PET-OMAD-S (machine-learned potential) predicts that Y2PdCd intermetallic (space group P4/mmm, No. 123) (remark: without LO-TO splitting) has a highest Γ-point phonon frequency of 167 cm-1.